[PBEsol] AlGa3N3Sb (Cm), -1.2% isotropic strain within the (001) plane: lowest zone-center optical phonon frequency (negative if imaginary) = 109.0 cm⁻¹
[PET-OMat-S (machine-learned potential)] GaCo3Mn2 (Cmmm): lowest zone-center optical phonon frequency (negative if imaginary) = 111.5 cm⁻¹
[PET-OMAD-S (machine-learned potential)] Al3CuWNb (R3m): lowest zone-center optical phonon frequency (negative if imaginary) = 93.58 cm⁻¹
[MACE-MPA-0 (machine-learned potential)] AlAgSr2 (Amm2): lowest zone-center optical phonon frequency (negative if imaginary) = 73.29 cm⁻¹